DFT results

- amorphous SiO2 with 4.1 OH per nm², carrying the product of O-H* + Ru(PhEt)(Et-chd) → O-Ru(PhEt)(Et-chd·H)*, reaction Ru(PhEt)(Et-chd·H)* + H2 → RuH(PhEt)(Et-chd·H)* + H* (with that H on an atom that held the fragment), 1.45 nm² cell: optB88-vdW//r2SCAN+rVV10 (remark: not checked against measurements; a product has no bond to the surface, and might desorb; one patch of a glass that a learned potential made; other bonds change too; the precursor's own reaction is doubtful; the slab has a lower form) reaction energy (from the separated reactants to the adsorbed products) -0.25 eV
- (100) surface of Si<sub>0.5</sub>Ge<sub>0.5</sub> in the 2×1 reconstruction with one Cl at each end of every dimer, etch step (*Ge)2SiCl2 + HCl(g) → (*Ge)SiCl3 + *GeH (HCl breaking the Si-Ge back bond; once the site has reacted with 1 Cl2), attack on the 2.37 Å bond of the Si with pre-reaction bonds to Cl (2.03, 2.09 Å) and Ge (2.37, 2.43 Å), in a cell of 1.22 nm²: RPBE//r2SCAN+rVV10 (remark: not checked against measurements; includes the strain of a crowded layer; one random arrangement of the alloy; other bonds change too) reaction energy (from the separated reactants to the product) 0.54 eV
- reaction chd* → cyclo[CH2CHCHCHCHCH]* + H* on Ru(0001) precovered with 9.8 O per nm², 1.02 nm² cell, chd: 1,3-cyclohexadiene: optB88-vdW//rev-vdW-DF2 (remark: not checked against measurements; the layer rearranges into a higher form than its reference, and a lower one may exist; an adsorbed state may be short-lived) reaction energy (each species adsorbed separately) -0.19 eV
- N<sub>2</sub>H<sub>4</sub>* → NH<sub>2</sub>NH* + H* on ethylbenzene-precovered Mo(110) (1.7 molecules/nm²), 1.75 nm² cell, PhEt: ethylbenzene: r2SCAN+rVV10//rev-vdW-DF2 (remark: not checked against measurements; the search may have missed a lower arrangement of the layer) reaction energy (each species adsorbed separately) -1.59 eV
- bare Cu(111), reaction [C6H5S]* + HfCl4 → Cl* + [C6H5S]HfCl3 at a full inhibitor layer of benzenethiol (bound by PhSH → C6H5S* + ½ H2; 5.4 per nm²), less one molecule per cell,, 1.48 nm² cell: optB88-vdW//r2SCAN+rVV10 (remark: not checked against measurements) reaction energy (from the separated reactants to the separated products) 1.06 eV
- β-Si3N4(0001) with 6.0 NH2 and 6.0 NH per nm², reaction N-H* + CoCp2 → N-Co(C5H5)* + CpH (first ligand exchange), 1.50 nm² cell: rev-vdW-DF2//r2SCAN+rVV10 (remark: not checked against measurements; its electronic state is in doubt) reaction energy (from the separated reactants to the separated products) 1.68 eV, reaction energy (from the separated reactants to the separated products, at the best site found) 1.54 eV, desorption energy of the gaseous product 0.50 eV
- surface step WF<sub>6</sub>* + SiCl<sub>3</sub>* → WF<sub>5</sub>* + SiCl<sub>3</sub>F* on the silicon-terminated (112) face of tetragonal WSi<sub>2</sub>: rev-vdW-DF2 (remark: this method puts whole depositions too far uphill) reaction energy (each species adsorbed separately) 0.01 eV
- CH<sub>3</sub>C(O)CHC(CH<sub>2</sub>)O(a) → CH<sub>3</sub>C(O)CHCCH<sub>2</sub>(a) + O(a) on IrAl(110)-Al/Ir: rev-vdW-DF2 (remark: not checked against measurements) reaction energy (each species adsorbed separately) 0.03 eV